Simulation summary

1. BiSr₄Cs₂SbO₁₀ (C2/m, No. 12): HSE06 average volume per atom 17 Å³/atom
2. HfTeSe₄ (P2/m, No. 10), 2D slab, 2 layers thick: LDA electron affinity (EA) 4.9 eV
3. Ba4PbAt4, (001) film, about 11 Å thick (on the ordered crystal's own axes), with Cl for the outermost At: PBEsol mean NN distance 3.220 Å, thickness t measured between outermost atomic centres 7.417 Å, distance from a substituent to the closest unsubstituted atom of the slab 3.039 Å
4. magnesium tin oxide (MgSn₂O₅) (Cmc2₁, No. 36), neutral oxygen vacancy (site 3 of 5), 32-site supercell: HSE06 computed max. energy gap near E_F 2.243 eV, computed energy gap between occupied and unoccupied states 2.243 eV